When orthorhombic BaTeSe3(001) (space group Pnma) (Se-terminated, with Ba beneath) is calculated with r2SCAN+rVV10, the outer atoms move out from slab middle (Se) is 0.03 Å. We ran r2SCAN+U on the (100) surface of Ca2MnAl2Si3O12(OH) (space group P21/m) (ending in Ca over O, O and O) and found that its outer atoms move out from slab middle (Ca) is -0.60 Å. We ran r2SCAN meta-GGA on the (10-10) surface of ScRe2 (space group P63/mmc) (ending in Sc2Re over 2 Re) and found that its outer atoms move out from slab middle (Sc) is -0.08 Å and its outer atoms move out from slab middle (Re) is -0.23 Å. We ran r2SCAN meta-GGA on tetragonal Ir2PuSi2(100) (space group P4/nmm) (Ir2PuSi2-terminated, with Ir2PuSi2 beneath) and found that its outer atoms move out from slab middle (Si) is 0.10 Å and its outer atoms move out from slab middle (Pu) is -0.08 Å. When orthorhombic CdSrGe(001) (space group Pnma) (Sr-terminated, with Ge beneath) is calculated with r2SCAN meta-GGA, the outer atoms move out from slab middle (Sr) is 0.01 Å. When elpasolite YNaRb2F6(111) (terminated by a half layer of Na, with RbF3 beneath) is calculated with r2SCAN meta-GGA, the outer atoms move out from slab middle (Na) is -0.21 Å. We ran r2SCAN+rVV10 on the (010) surface of LaI3 (space group Cmcm) (ending in I over 2 I) and found that its outer atoms move out from slab middle (I) is 0.01 Å. We ran r2SCAN meta-GGA on cubic NiSr2O4(100) (space group Fd-3m) (terminated by a half layer of Sr, with 2 O beneath) and found that its outer atoms move out from slab middle (Sr) is -0.53 Å. When monoclinic V2HfSrO8(101) (space group C2/m) (terminated by 2 O, with 2 O and V beneath) is calculated with r2SCAN meta-GGA, the outer atoms move out from slab middle (O) is -0.36 Å. When orthorhombic Pt2Sr2Ge(100) (space group Fdd2) (terminated by a half layer of Ge, with Sr beneath) is calculated with r2SCAN meta-GGA, the outer atoms move out from slab middle (Ge) is -0.32 Å. We ran r2SCAN meta-GGA on monoclinic Au2Ca5(100) (space group C2/c) (Ca-terminated, with Au beneath) and found that its outer atoms move out from slab middle (Ca) is -0.15 Å. When 211 MAX phase AlV2C(10-10) (terminated by Al (out of V2Al), with 2 V (out of V2Al) and 2 C beneath) is calculated with r2SCAN meta-GGA, the outer atoms move out from slab middle (Al) is -0.14 Å. We ran r2SCAN meta-GGA on tetragonal RuSrBa2O6(100) (space group I4/m) (O-terminated, with O and Ba2SrRuO2 beneath) and found that its outer atoms move out from slab middle (O) is -0.39 Å. We ran r2SCAN meta-GGA on cubic CsBC3BrF9(210) (space group P2_13) (terminated by F (out of CsBF2), with F (out of CF4), CF (out of C2F), F (out of 4 F), F, C, F (out of BF), B (out of BF), CsBr2F2, F, CF, 3 F (out of 4 F), C (out of C2F), CF3 (out of CF4), CsBF2, C2F2, CsBF (out of CsBF2) and CF4 beneath) and found that its outer atoms move out from slab middle (F) is 0.05 Å. We ran r2SCAN meta-GGA on orthorhombic V4CaO10(100) (space group Aem2) (terminated by a half layer of O, with VO beneath) and found that its outer atoms move out from slab middle (O) is -0.16 Å. We ran r2SCAN meta-GGA on orthorhombic MgSrSi(101) (space group Pnma) (SrSi-terminated, with Sr beneath) and found that its outer atoms move out from slab middle (Si) is -0.21 Å and its outer atoms move out from slab middle (Sr) is 0.14 Å.